Calculated properties

SCAN predicts that gamma′-Fe4C (ferromagnetic order) (remark: doubtful: it includes the strain energy of another functional's geometry) has a ΔE_f of 0.1 eV atom⁻¹. r²SCAN+rVV10 predicts that TaMoS2Te2 (space group #156) (remark: doubtful: it includes the strain energy of another functional's geometry) has a ΔE_f of -0.7 eV atom⁻¹. DFT-LDA gives ordered In0.125Ga0.75Al0.125N (space group #111) (remark: doubtful: it includes the strain energy of another functional's geometry) a ΔE_f of -0.7 eV atom⁻¹. PET-OMAD-S (machine-learned potential) gives Ni2In-type rubidium sulfide a ΔE_f of -1.0 eV atom⁻¹. In the lab, Rb2S (Fm-3m) shows a formation enthalpy of -83.2 kcal/mol, or -1.2 eV/atom (298 K). AM05 gives ordered Ta0.5Nb0.5Co2 (space group #166) (remark: doubtful: it includes the strain energy of another functional's geometry) a ΔE_f of -0.2 eV atom⁻¹. GGA-PBE predicts that Fe4Al13Si4 (space group #216) has a ΔE_f of -0.2 eV atom⁻¹. r²SCAN predicts that PbGe2Se3 (space group #164) has a ΔE_f of -0.3 eV atom⁻¹. PBE+D3 gives InGa2PAs2 (space group P3m1) a ΔE_f of -0.3 eV atom⁻¹. LAK predicts that NbWO5 (space group #38) (remark: doubtful: it includes the strain energy of another functional's geometry) has a ΔE_f of -2.6 eV atom⁻¹. GGA-PBEsol predicts that ordered W0.5Mo0.5 (space group #65) (remark: doubtful: it includes the strain energy of another functional's geometry) has a ΔE_f of 0.0 eV atom⁻¹. revTPSS gives CdHgZnTe3 (space group #44) (remark: doubtful: it includes the strain energy of another functional's geometry) a ΔE_f of -0.2 eV atom⁻¹. r²SCAN gives In3As2Sb (space group #8) (Cm chemical order, 50% hetero-pairs) (remark: doubtful: it includes the strain energy of another functional's geometry) a ΔE_f of -0.3 eV atom⁻¹.